DFT results

When the (100) surface of CsAlTe2 [C2/c] (11.1 Å film) is calculated with HSE06, the surface energy σ is 0.15 J/m2.
We ran PBEsol on a Ga_Au^{0} center (site 2 of 3) in Ga3Au4La2Sb [P-4m2, tetragonal] (30-site supercell) and found that its density of states within about 0.4 eV of the Fermi energy is 0.442 states/eV per atom.